{"formula": "first transition state in the aqueous cleavage of the Ge-O bond of Ge(OH)F2-OSiH3 (a cluster model of SiGe's oxide) by OH⁻", "case": "3 further explicit waters, etchant at 1 mol/L, associative path; at this point: Ge-O forms", "xc": "ωB97M-V/SMD//B3LYP-D4", "Ge-O Wiberg bond order (bond to the leaving group)": 0.72, "intrinsic atomic orbital charge on the central Ge [e]": 1.79, "intrinsic atomic orbital charge on the leaving O [e]": -0.98, "Ge-O Wiberg bond order (forming bond)": 0.12}
{"formula": "reaction intermediate for cleavage of the Ge–O bond in GeH(SiH3)2-OH (SiGe cluster model) by HCl in aqueous solution", "case": "3 further explicit waters, etchant at 1 mol/L, its parts already together, associative path; at this point: adduct", "xc": "ωB97M-V/SMD//B3LYP-D4", "Ge-O Wiberg bond order (bond to the leaving group)": 0.17, "intrinsic atomic orbital charge on the central Ge [e]": 0.30, "intrinsic atomic orbital charge on the leaving O [e]": -0.76, "Ge-Cl Wiberg bond order (new bond)": 0.60}
{"formula": "first transition state in the aqueous cleavage of the Ge-O bond of Ge(OH)3-OSiH3 (a cluster model of SiGe's oxide) by H3PO4", "case": "6 further explicit waters, etchant at 1 mol/L, associative path; at this point: Ge-O forms", "xc": "ωB97M-V/SMD//B3LYP-D4", "Ge-O Wiberg bond order (bond to the leaving group)": 0.69, "intrinsic atomic orbital charge on the central Ge [e]": 1.77, "intrinsic atomic orbital charge on the leaving O [e]": -0.96, "Ge-O Wiberg bond order (forming bond)": 0.14}
{"formula": "the first transition state in the aqueous cleavage of the Ge-O bond of Ge(GeH3)2(OH)-OGeH3 (a cluster model of germanium's native oxide) by HF", "case": "3 further explicit waters, etchant at 1 mol/L, associative path; at this point: Ge-F forms and H transfer", "xc": "ωB97M-V/SMD//B3LYP-D4", "Ge-O Wiberg bond order (bond to the leaving group)": 0.61, "intrinsic atomic orbital charge on the central Ge [e]": 0.92, "intrinsic atomic orbital charge on the leaving O [e]": -0.82, "Ge-F Wiberg bond order (forming bond)": 0.24}
{"formula": "intermediate in the aqueous cleavage of the Ge-O bond of Ge(GeH3)3-OGeH3 (a cluster model of germanium's native oxide) by H3PO4", "case": "3 further explicit waters, etchant at 1 mol/L, associative path; at this point: adduct", "xc": "ωB97M-V/SMD//B3LYP-D4", "Ge-O Wiberg bond order (bond to the leaving group)": 0.19, "intrinsic atomic orbital charge on the central Ge [e]": 0.39, "intrinsic atomic orbital charge on the leaving O [e]": -0.83}
{"formula": "first transition state in the aqueous cleavage of the Ge-O bond of GeH3-OH by water", "case": "3 further explicit waters, in pure water, associative path; at this point: Ge-O forms and 2 H transfers", "xc": "ωB97M-V/SMD//B3LYP-D4", "Ge-O Wiberg bond order (bond to the leaving group)": 0.53, "intrinsic atomic orbital charge on the central Ge [e]": 0.80, "intrinsic atomic orbital charge on the leaving O [e]": -0.73, "Ge-O Wiberg bond order (forming bond)": 0.17}
{"formula": "first intermediate in the aqueous cleavage of the Ge-O bond of Ge(OH)3-OSiH3 (a cluster model of SiGe's oxide) by OH⁻", "case": "6 further explicit waters, etchant at 1 mol/L, associative path; at this point: adduct", "xc": "ωB97M-V/SMD//B3LYP-D4", "Ge-O Wiberg bond order (bond to the leaving group)": 0.62, "intrinsic atomic orbital charge on the central Ge [e]": 1.71, "intrinsic atomic orbital charge on the leaving O [e]": -1.01}
{"formula": "Ge(OH)3-OGe(OH)3 cluster model of GeO2 at the second transition state of Ge–O cleavage by F⁻(aq)", "case": "4 further explicit waters, etchant at 1 mol/L, associative path; at this point: H transfer", "xc": "ωB97M-V/SMD//B3LYP-D4", "Ge-O Wiberg bond order (bond to the leaving group)": 0.49, "intrinsic atomic orbital charge on the central Ge [e]": 1.76, "intrinsic atomic orbital charge on the leaving O [e]": -0.88}
{"formula": "first transition state of Ge-O bond breaking in the aqueous etching of SiGe by HCl (modeled with the Ge(SiH3)3-OH cluster)", "case": "3 further explicit waters, etchant at 1 mol/L, its parts already together, associative path; at this point: Ge-Cl forms", "xc": "ωB97M-V/SMD//B3LYP-D4", "Ge-O Wiberg bond order (bond to the leaving group)": 0.50, "intrinsic atomic orbital charge on the central Ge [e]": 0.24, "intrinsic atomic orbital charge on the leaving O [e]": -0.69, "Ge-Cl Wiberg bond order (forming bond)": 0.11}